DFT results

Formula & Symmetry & Method & RMS Fermi velocity v$_{F}$,rms [10⁵ m/s] & Plasma frequency for light polarized along a [eV] & ω$_{p}$,b [eV] & Plasma frequency along the c axis [eV] \\
\hline
Ni$_{25}$Si$_{9}$ & P$\bar{3}$, trigonal & DFT (r2SCAN) & 1.99 & 2.47 & 2.47 & 2.00 \\